Calculated properties

Task: estimate the AM05 result for the point defect Zn(Sn) in L12 Pt3Sn in Pm-3m (with 25% zinc).
Answer: density of states within about 0.4 eV of the Fermi level 0.508 states/eV per atom

Q: What does PBEsol give for the (110) surface of FeIr2Rh in Pmm2 (8.7 Å film) (remark: not the ground state)?
A: The mean distance to the nearest neighbour is 2.595 Å, the distance between the film's outermost nuclei is 6.466 Å and the shortest distance between two atoms is 2.580 Å.

Task: estimate the PBEsol result for the point defect Y(La) (next to 4 Ag, 6 La and 4 Zn) in La4AgZn3 in P4/mmm (1/16 substitution).
Answer: density of states within about 0.4 eV of the Fermi level 0.954 states/eV per atom

Q: What does PBEsol give for the point defect Hf(V)^0 in Hf2VN3 in P-3m1 (24-site supercell) (remark: doubtful)?
A: The density of states within about 0.4 eV of the Fermi level is 0.420 states/eV per atom.

Task: estimate the MACE-MPA-0 (machine-learned potential) result for VCu2 in P6/mmm.
Answer: shear modulus (Hill average) 71.88 GPa, Young's modulus (Hill average) 185.6 GPa, elastic constant C11 294.8 GPa, elastic constant C12 102.8 GPa, elastic constant C13 76.70 GPa and elastic constant C33 242.4 GPa

Q: What does HSE06 give for USAs in P4/nmm?
A: The largest spin moment on one atom is 2.297 μB.
Measurements on it find an ordered moment of 1.14 μB (for U, neutron diffraction).

Q: What does LDA give for Ta2NbGe2 in P4/mbm?
A: The density of states within about 0.2 eV of the Fermi level is 0.574 states/eV per atom.

Task: estimate the PBEsol result for the point defect Mg(Cd) in B1 cadmium selenide (1/27 substitution).
Answer: density of states within about 0.4 eV of the Fermi level 0.278 states/eV per atom

Q: What does HSE06 give for Zr4Pt4SnGeSi2 in Pm?
A: The mean distance from Ge to its 4 nearest neighbours is 2.678 Å and the mean distance from Sn to its 4 nearest neighbours is 2.721 Å.

Q: What does r²SCAN+D3(BJ)-ATM+SOC give for the point defect Sn(Al) (3-fold site) in BaSr4InAl5 in P-6m2 (1/20 substitution)?
A: The substitution energy is -0.94 eV.

Task: estimate the MGGAC result for the point defect Br(O) in Ge2N2O in Cmc2_1 (with 25% bromine).
Answer: calculated widest gap near the Fermi level 2.925 eV and calculated gap between filled and empty levels 0.000 eV

Q: What does LDA give for the point defect Nb(Al)^0 in Sr3NbAl2O9 in P-3m1 (45-site supercell)?
A: The density of states within about 0.4 eV of the Fermi level is 0.242 states/eV per atom.

Task: estimate the PBEsol+D3(BJ) result for Ge substituting for Te (6-fold site) in Bi2Te3-type In2Te3 in R-3m (1 in 21).
Answer: density of states within about 0.4 eV of the Fermi level 0.464 states/eV per atom

Task: estimate the PBEsol result for the point defect Ge(Au) in Nb3Au2 in I4/mmm (1/10 substitution).
Answer: substitution energy 0.12 eV

Task: estimate the HSE06 result for LaYGa2(110) in P4/mmm (20.5 Å thick).
Answer: calculated band gap 0.00 eV

Task: estimate the mBEEF result for AgGa3Al in P6_3mc (remark: doubtful).
Answer: density of states within about 0.4 eV of the Fermi level 0.322 states/eV per atom